Calculated properties

the gas-phase protolysis Pt(CH3)3Cp + HBr → Pt(CH3)2CpBr + CH4 by ωB97M-V//ωB97X-D3(BJ) (remark: this method missed its lab check on activation energies) → transition-state enthalpy at 298 K (relative to the separated reactants, singlet path, step 1 of 2) 97.9 kJ/mol
homogeneous gas-phase protolytic reaction between IrF6 and CH3SH producing Ir(CH3S)F5 and HF by ωB97M-V//ωB97X-D3(BJ) (remark: this method missed its lab check on activation energies; one step's saddle wasn't found in DFT; strong spin-orbit coupling is left out) → transition-state enthalpy at 298 K (relative to the separated reactants, quartet path, step 2 of 2) 3.1 kJ/mol
gas-phase insertion MoHCp(CO)3 + SiH2 → Mo(SiH3)Cp(CO)3 by PBE0-D3(BJ)//ωB97X-D3(BJ) (remark: the same calculation in ωB97M-V missed its lab check on activation energies; a lower saddle may exist; one step's saddle wasn't found in DFT) → transition-state enthalpy at 298 K (relative to the separated reactants, singlet path, step 2 of 2) -92.1 kJ/mol
gas-phase reaction Ru(C2H5)Cp(CO)2 + Si(OH)2(OSiH3)2 → Ru(OSi(OH)(OSiH3)2)Cp(CO)2 + C2H6, second reactant: a molecular model of a geminal silanol; surface modeled: silica by r²SCAN-D4//ωB97X-D3(BJ) (remark: not checked against measurements; DFT didn't confirm the whole path) → transition-state enthalpy at 298 K (relative to the separated reactants, singlet path, step 1 of 2) 118.1 kJ/mol
ligand-exchange pathway from WHF5 + AlH3 to WH2F4 + AlH2F in the gas phase by CCSD(T)//ωB97X-D3(BJ) (remark: not checked against measurements; one step's saddle wasn't found in DFT; its basis overbinds saddles with such heavy atoms, so the barrier is probably too low) → transition-state enthalpy at 298 K (relative to the separated reactants, singlet path, step 2 of 2) -161.3 kJ/mol
gas-phase reaction Co(acac)2 + SiH2I2 → Co(acac)I + SiH2IOC(CH3)(CHC(CH3)(O)), acac: acetylacetonate by PBE0-D3(BJ)//ωB97X-D3(BJ) (remark: not checked against measurements) → transition-state enthalpy at 298 K (relative to the separated reactants, quartet path, step 1 of 2) 2.7 kJ/mol
gas-phase allyl–chloride exchange CpMo(CO)2(allyl) + BCl3 → CpMo(CO)2Cl + BCl2CH2CHCH2 by PW6B95-D3(BJ)//ωB97X-D3(BJ) (remark: not checked against measurements) → transition-state enthalpy at 298 K (relative to the separated reactants, singlet path, step 2 of 2) 36.5 kJ/mol
gas-phase oxidative addition Ru(acac)2(CO) + HI → RuH(acac)2I(CO), acac: acetylacetonate by PBE0-D3(BJ)//ωB97X-D3(BJ) (remark: the same calculation in ωB97M-V missed its lab check on activation energies) → transition-state enthalpy at 298 K (relative to the separated reactants, singlet path, step 2 of 2) 9.9 kJ/mol